Within HSE06, migration of the iron interstitial in MgO in Fm$\bar{3}$m (path: the lowest for long-range travel, charge 0) (remark: a rival form or path lies close; the supercell may bias an open shell's anisotropy; not checked against measurements) is found to have a rate of change of the diffusion barrier with equibiaxial tensile strain in the (001) plane, lowest value over orientations of -57 meV/%, a biaxial strain sensitivity of the activation energy for migration, (001) plane, tension positive, signed maximum over orientations of 52 meV/%, a minimum strain derivative of the migration barrier over orientations, uniaxial stress along [110] (tensile strain positive) of -59 meV/% and a maximum strain derivative of the migration barrier over orientations, uniaxial stress along [110] (tensile strain positive) of 35 meV/%.
Within r²SCAN, migration of the iron interstitial in zircon-type HfSiO$_{4}$ (path: the lowest for long-range travel along one line, charge +3) (remark: the supercell may bias an open shell's anisotropy; not checked against measurements) is found to have a strain derivative of the migration barrier for biaxial strain in the (001) plane (tensile positive) of -49 meV/% and a change in migration barrier per unit tensile strain, uniaxial stress along [100] of -23 meV/%.
Migration of the ruthenium interstitial in theta-Al$_{2}$O$_{3}$ (path: the lowest for long-range travel along one line, charge +1) was studied in PBEsol (remark: the supercell may bias an open shell's anisotropy; not checked against measurements), where its strain derivative of the migration barrier for biaxial strain in the (001) plane (tensile positive) equals 27 meV/% and its change in migration barrier per unit tensile strain, uniaxial stress along [100] equals 35 meV/%.